When SiH₃N(CH₃)₂ on the Si-terminated tetragonal MoSi₂(112) surface at an initial O coverage of 12.1 atoms/nm² (A = 1.24 nm²) is calculated with rev-vdW-DF2 (remark: the surface itself rearranges; the layer has a lower arrangement that the search missed; may include a further rebuilding of the surface), the adsorbate net charge from Bader charge analysis is 0.09 e, the change in work function due to adsorption is -1.19 eV and the maximum harmonic vibrational wavenumber of the adsorbate is 3071 1/cm.
We ran rev-vdW-DF2 on CH₂ on Hf/N-terminated HfN(100) (remark: the program warned about an electronic state) and found that its adsorbate net charge from Bader charge analysis is -1.01 e, its work function change upon adsorption at one adsorbate per 1.03 nm² is 0.44 eV and its maximum harmonic vibrational wavenumber of the adsorbate is 2940 1/cm.
When HfCp(NMe2)3 adsorbed on Ir(111), with a quarter layer of O in fcc hollows (2×2) (coverage 0.98 per nm², intact) is calculated with r²SCAN+rVV10, the Q_Bader(adsorbate), net is 0.80 e and the adsorbate-induced work function change is -1.67 eV.
We ran rev-vdW-DF2 on the CH₂CHCHCHCHCH ring adsorbed on Mo(321) and found that its adsorbate net charge from Bader charge analysis is -0.85 e, its work function change upon adsorption at one adsorbate per 1.11 nm² is -0.51 eV and its maximum harmonic vibrational wavenumber of the adsorbate is 3094 1/cm.